First-principles data

DFT (r2SCAN) gives Na_{Ti} in NiAs-type titanium(II) selenide (1 in 18) a substitution energy of 0.28 eV.

DFT (LDA) gives Si_{Cd} in cubic cadmium monosulfide (F-43m) (1 in 16) (remark: doubtful: it includes the strain energy of another functional's geometry) a substitution energy of 2.09 eV.

N12 gives Sr_{La} in La-Rh compound La4Rh (I4_1/amd) (1 in 24) (remark: doubtful: it includes the strain energy of another functional's geometry) a substitution energy of 0.60 eV.

DFT (r2SCAN) gives Nb_{Zr} in ZrTa2AlC2 (zirconium tantalum aluminum carbide) (P6_3/mmc) (1 in 8) a substitution energy of 0.71 eV.

r2SCAN+rVV10+SOC predicts that Al_{Sn} (site 1 of 2) in HfSn2Pt2S10 (hafnium tin platinum sulfide) (P3m1) (1 in 6) has a substitution energy of -0.87 eV.

DFT-PBEsol gives In_{Ge} in LuCo2Ge2 (lutetium cobalt germanide) (I4/mmm) (1 in 10) a substitution energy of 1.85 eV.

SOGGA11 gives Ba_{Hf} in Hf2Ge (hafnium germanide) (I4/mcm) (1 in 16) (remark: doubtful: it includes the strain energy of another functional's geometry) a substitution energy of 3.39 eV.

PET-OMat-S (machine-learned potential) predicts that Cu_{Ni} (next to 4 Fe, 4 Ni and 4 Pt) in Fe-Co-Pt-Ni compound Fe3CoPtNi3 (P4mm) (1 in 12) has a substitution energy of 0.18 eV.

AM05 gives Cd_{Pb} in Ba3ScPb2O9 (barium scandium lead oxide) (P-3m1) (1 in 4) (remark: doubtful: it includes the strain energy of another functional's geometry) a substitution energy of 2.62 eV.

DFT (r2SCAN) predicts that Al_{In} in Sr-Ag-In compound Sr3Ag9In2 (C2/m) (1 in 4) has a substitution energy of 0.39 eV.

r2SCAN+D3(BJ) predicts that Sb_{Te} (site 1 of 3) in TiPt2Se3Te3 (P3m1) (1 in 12) has a substitution energy of 0.20 eV.

hybrid DFT (HSE06) predicts that Sn_{Sc} in NiAs-type scandium monotelluride (1 in 24) has a substitution energy of 3.06 eV.

DFT (LDA) gives Al_{Zn} in Ba3Au2Zn2P4 (barium gold zinc phosphide) (P-3m1) (1 in 8) (remark: doubtful: it includes the strain energy of another functional's geometry) a substitution energy of -0.24 eV.

hybrid DFT (HSE06) gives Pb_{Nb} (site 2 of 2) in Ta2Nb3VN6 (tantalum niobium vanadium nitride) (P-6m2) (1 in 12) a substitution energy of 7.76 eV.

PET-OMat-S (machine-learned potential) predicts that Cd substituting for Zn in SrIrZnO5 (C2/c) (1 in 4) has a substitution energy of 1.32 eV.

DFT-PBEsol gives S substituting for O in CaScAsO (Pmma) (1 in 8) a substitution energy of 3.56 eV.

rev-vdW-DF2 predicts that Pt_{Rh} (14-fold site) in Mg-Rh-Bi compound Mg5Rh4Bi (P4/mmm) (1 in 16) (remark: doubtful: it includes the strain energy of another functional's geometry) has a substitution energy of -0.98 eV.

DFT (r2SCAN) predicts that Si_{Ge} in Zr5TaGe4 (zirconium tantalum germanide) (P4/m) (1 in 12) has a substitution energy of -0.15 eV.

hybrid DFT (HSE06) gives Sr_{La} in BaLaO (barium lanthanum oxide) (P4/nmm) (1 in 8) a substitution energy of 0.02 eV.

PET-OMat-S (machine-learned potential) gives Au_{Cu} in copper(II) aluminate (I4_1/amd) (1 in 4) a substitution energy of 2.83 eV.

DFT-PBEsol gives Ti_{Sc} in Sc4AlN5 (scandium aluminum nitride) (I4/m) (1 in 12) a substitution energy of 0.10 eV.

hybrid DFT (HSE06) gives Bi_{Zn} in KZnB3O6 (P-1) (1 in 4) a substitution energy of 3.09 eV.

WC predicts that Hg substituting for B in BaB2VO6 (R-3) (1 in 8) (remark: doubtful: it includes the strain energy of another functional's geometry) has a substitution energy of 6.14 eV.

hybrid DFT (HSE06) predicts that Ir_{Pt} in Sr-Pt-Ni compound Sr6PtNi (P-31c) (1 in 4) has a substitution energy of 1.62 eV.

DFT-PBEsol predicts that Sn_{Si} (site 13 of 13) in Ge2Si13C (Cm) (1 in 39) has a substitution energy of 0.51 eV.

hybrid DFT (HSE06) predicts that Mn_{Sb} in Y6Sb2As3Te (P-1) (1 in 6) (remark: doubtful: it includes the strain energy of another functional's geometry) has a substitution energy of 4.94 eV.

N12 predicts that As substituting for O (site 5 of 6) in Sr4Hf3TiO12 (P-1) (1 in 24) (remark: doubtful: it includes the strain energy of another functional's geometry) has a substitution energy of 8.46 eV.

PET-OMat-S (machine-learned potential) predicts that La_{Ca} in Ca-In-Bi compound CaIn2Bi2 (P6_3/mmc) (1 in 6) has a substitution energy of -0.31 eV.

hybrid DFT (HSE06) predicts that N_{O} (next to 3 Ni) in Ni3ZnO7 (nickel zinc oxide) (R-3) (1 in 28) has a substitution energy of 3.77 eV.

HSE06+D3(BJ) predicts that Cd_{In} (site 2 of 2) in epsilon-indium(II) selenide (P-6m2) (1 in 16) (remark: doubtful: it includes the strain energy of another functional's geometry) has a substitution energy of 1.06 eV.

DFT (r2SCAN) predicts that I_{Te} (next to 1 Bi and 5 Sn) in Sn4BiTe5 (tin bismuth telluride) (I4/m) (1 in 15) has a substitution energy of 0.38 eV.

DFT-PBEsol predicts that Cd_{Tl} in thallium monotelluride (C2/c) (1 in 16) has a substitution energy of 0.15 eV.